Computed values

Calculations on a surface Al atom (bonded to 6 Ru and 4 Al, and to Ga of the adsorbate; 0.1 Å below the adsorbate-free surface's top heavy atom) beside intact adsorbed GaMe3 on clean RuAl(110) surface (surface coverage 1.00 nm⁻²) with r²SCAN+rVV10 (remark: at best metastable, as a reacted form is lower) yield a shortest bond length Al-Ru of 2.50 Å, a longest bond length Al-Ru of 2.63 Å, a shortest bond length Al-Al of 2.84 Å, a longest bond length Al-Al of 3.00 Å and a bond length Al-Ga (to the adsorbate) of 2.66 Å.